According to DD-PBE0 on HSE06 geometries, substitutional W on the Hf site paired with substitutional C on the O site (W(Hf)–C(O)) in ordered Hf0.5Zr0.5O2 (No. 7) (polar orthorhombic phase, Hf and Zr in alternate (001) planes, charge -1, spin 1/2, on the O site with 1 Hf and 2 Zr at a mean 2.11 Å, about C1 symmetry, nucleus: W with 1 C at 1.79 Å and 5 O at 2.02 to 2.35 Å, part of the defect and with the most spin) (remark: transition-metal guests' couplings missed their lab check; the orbital term is left out, and may be large; the isotropic part lacks core polarization) has an axial part b of the tungsten-183 hyperfine interaction (A∥ = a_iso + 2b) of -29.1 MHz.